DFT results

Ti6AlSn (P-6m2) / r2SCAN meta-GGA / resistivity times mean free path along worst axis 30.2 ×10⁻¹⁶ Ω m²
Zn3PAt3 (Pm) / r2SCAN+rVV10 / field gradient Vzz (P) -0.51 ×10²¹ V/m² / field gradient's asymmetry (P) 0.91
NbMnB4 (P6/mmm) / r2SCAN meta-GGA / unscreened plasma energy of free electrons 5.75 eV / least unscreened plasma energy over polarisations 5.41 eV / lowest plasmon 23.70 eV / plasmonic quality −ε1/ε2 at 633 nm 0.05 / sunlight absorbed by an opaque piece 41 % / daylight through a 10 nm film 26 %
FeNiPt4 (Cmmm) / r2SCAN meta-GGA / electrons per atom (filled shells, Fe 3d) 6.4 / band centre from the Fermi level (filled shells, Fe 3d) -4.06 eV / electrons per atom (filled shells, Ni 3d) 8.7 / band centre from the Fermi level (filled shells, Ni 3d) -2.34 eV / electrons per atom (filled shells, Pt 5d) 9.0 / band centre from the Fermi level (filled shells, Pt 5d) -3.57 eV
MnInZrF7 (Cmcm) / r2SCAN+U / elastic constant (C11) 151 GPa / elastic constant (C12) 44.4 GPa / elastic constant (C13) 32.5 GPa / elastic constant (C22) 93.6 GPa / elastic constant (C23) 35.4 GPa / elastic constant (C33) 163 GPa
CaRuSi2 (P21/m) / r2SCAN meta-GGA / mean Bader basin volume (Ca) 13.4 Å³ / mean Bader basin volume (Ru) 21.8 Å³ / mean Bader basin volume (Si) 18.5 Å³
LuSI (Pmmn) / r2SCAN+rVV10 / formation energy -2.0 eV/atom
AuTaTe5 (Cmcm) / r2SCAN+rVV10 / reflectance (450 nm) 38 % / reflectance (550 nm) 47 % / reflectance (633 nm) 52 % / reflectance (650 nm) 52 %
Nb2N3 (Pnma) / r2SCAN meta-GGA / elastic constant (C11) 592 GPa / elastic constant (C12) 178 GPa / elastic constant (C13) 246 GPa / elastic constant (C22) 638 GPa / elastic constant (C23) 207 GPa / elastic constant (C33) 464 GPa
RaCr5Se8 (C2/m) / r2SCAN meta-GGA / states at the Fermi level 0.33 per eV per atom
ordered SrAu2Sn1.5Ge0.5 (P-4m2) / r2SCAN meta-GGA / permittivity at 633 nm (ε1) -6.4 / permittivity at 633 nm (ε2) 14
C16H14O2 (P21) / r2SCAN+rVV10 / hole mass (along b) 10 m_e / hole mass (at 2° from a) 15 m_e